Computed values

a Ru3Rh/a-ZrO2 stack was studied in DFT-r2SCAN (remark: a learned potential made the glass), where its work function Φ of the detached electrode equals 4.593 eV and its unrelaxed work of adhesion equals 1.867 J m⁻².